At the HSE06-D3(BJ)//r2SCAN+rVV10 level, the etch step (*O)3Si(NH2) + HF(g) → (*O)3SiF + NH3(g) (HF replacing NH2) on low-cristobalite SiO$_{2}$(101) carrying 4.9 single silanol (≡Si–OH) sites per nm² (1.63 nm² surface cell) (remark: not checked against measurements) shows a ΔE$_{ads}$ prior to reaction (< 0 when bound) of -0.80 eV, a ΣE(isolated products) − ΣE(isolated reactants) of -0.64 eV, a ΔE (separated reactants → adsorbed products) of -0.94 eV and a desorption energy of the gas-phase product of 0.29 eV.

According to r2SCAN+rVV10, the etch step (*Ge)(*Si)(*SiH)SiH + HCl(g) → (*Ge)(*SiH)SiHCl + *SiH (HCl breaking the Si-Si back bond; Ge in place of one of the site's Si neighbours) on Si(100)-(2×1) surface with every surface dimer terminated by one H per atom (1.18 nm² surface cell) (remark: not checked against measurements) has a ΔE$_{ads}$ before reaction (negative if bound) of -0.17 eV.